bare Pt(111), ordered monolayer of the carboxylic acid C13H23F3O2 (R-COOH → RCOO* + ½ H2, R = 12,12,12-trifluorododecyl), 3.75 molecules per nm², 1 per cell by optB88-vdW on rev-vdW-DF2 geometries (remark: this kind of calculation missed its lab check; such changes were mostly too negative; noisy by about 0.05 eV) -> work function change upon coating -0.93 eV
reaction Hhfac* → hfac* + H* on Al/Cu-terminated η2-CuAl(001) (axes b < c < a), Hhfac: hexafluoroacetylacetone (enol), hfac: hexafluoroacetylacetonate by harmonic transition-state theory on rev-vdW-DF2 (remark: this method missed its lab check on barriers; the surface itself rearranges) -> 200 °C forward rate constant, log10(k/s⁻¹) 7.7, 300 °C forward rate constant, log10(k/s⁻¹) 8.7, 400 °C forward rate constant, log10(k/s⁻¹) 9.4, log10 kb (s⁻¹ per site, unit coverages) at 300 °C 4.4, base-10 logarithm of the reactive sticking coefficient at 300 °C 0.0
Ga7AlAs8 (space group F-43m), P_As, ordered alloy, 16e, local environment 1Al+3Ga, average bond 2.45 Å by HSE06 -> single stable charge state of the dopant 0.00 e
gaseous TiH3F by ωB97X-D3(BJ) -> electric dipole magnitude 0.71 D
amorphous indium gallium zinc oxide with an atomic ratio of In:Ga:Zn = 2:3:1, O atom (bonded to 2 In and 1 Ga; 2.62 Å from the defect) at interstitial H (charge -1; as H on metal; nearest metals Ga at 1.7 Å, In at 1.9 Å, Ga at 2.8 Å, Ga at 3.0 Å and Ga at 3.0 Å) by LAK on r2SCAN geometries (remark: such values missed their lab check; a learned potential made the glass; usually not the lowest form at this charge) -> oxygen-17 quadrupolar coupling C_Q 3.07 MHz
corundum (Al2O3), C_O-Cu_i associate, spin-1 center in the +1 charge state, symmetry close to C1 by PBEsol on HSE06 geometries -> combined contribution of all aluminum atoms to the net spin magnetisation 0.15 electrons, combined contribution of all carbon atoms to the net spin magnetisation 0.89 electrons, combined contribution of all copper atoms to the net spin magnetisation 0.47 electrons, combined contribution of all oxygen atoms to the net spin magnetisation 0.48 electrons
H-containing amorphous SiOCN (11 at.% H, simulated as Si40O40N18C10H14), reaction Si-C + CH3OH → Si-OCH3 + H-C of one molecule with one Si-C bond, at one 1.91 Å Si–C bond selected for a low transition-state energy, attacked Si coordinated by 1 O and 3 C, leaving C by 4 Si at 106°, 107° and 122° to that bond by r2SCAN+rVV10 (remark: the glass is a bond-switching model) -> theoretical electronic gap of the cell at k = 0 before the gas molecule enters 4.89 eV, theoretical Γ-point band gap of the supercell in the pre-reaction complex 4.97 eV, theoretical electronic gap of the cell at k = 0 in the transition state (TS) 4.88 eV, theoretical cell bandgap at the Γ point after the reaction 4.91 eV
Si-O bond breaking by H2O in the water-solvated Si(OSiH3)F2-OSiH3 cluster model of SiO2, associative reaction in pure water with 2 more waters included explicitly by LC-ωPBE-D3(BJ)/SMD//B3LYP-D4 (remark: this method missed its lab check) -> largest free energy barrier at 25 °C measured from the reactants or any preceding minimum 59.2 kJ/mol, log10 of the per-bond transition state theory rate in s⁻¹ at 25 °C in pure H2O 2.4
rutile GeO2 (space group P4_2/mnm), Cr_Ge, M_tot = 1 μ_B at q = +1, M_tot = 2 μ_B at q = 0 by r2SCAN (remark: one charge would lose its carrier to a band; such barriers missed their lab check, and real ones can be far lower) -> classical electron capture barrier at charge +1 from the configuration coordinate diagram 1.10 eV
amorphous In-Ga-Zn oxide (In:Ga:Zn = 2:1:3), O atom (bonded to 4 Zn at 1.93 to 2.04 Å), defect-free, quenched sample 7 by r2SCAN (remark: such values missed their lab check; a learned potential made the glass) -> oxygen-17 quadrupolar coupling C_Q -2.52 MHz, asymmetry ηQ of the quadrupole coupling tensor 0.41
hexafluoroacetylacetone (enol) adsorbed on bare hexagonal La2O3(0001), adsorbed without dissociation, 0.83/nm² by ωB97M-V//r2SCAN+rVV10 (remark: not checked against measurements) -> binding energy to the surface (negative if bound) -2.53 eV
m-HfO2, Al_Hf-Cu_i associate, charge -1, spin 1/2, about C1 symmetry, nucleus: Hf with 7 O at 2.04 to 2.27 Å, 4.53 Å from the atom with the most spin by DD-PBE0 on HSE06 geometries (remark: hardly checked against measurements for such a metal; this charge is never the stable one; the orbital term is left out, and may be large; the isotropic part lacks core polarization) -> Hf-177 isotropic HFCC 36.1 MHz, ¹⁷⁷Hf dipolar HFC A_dip (A∥ = A_iso + 2A_dip) 1.00 MHz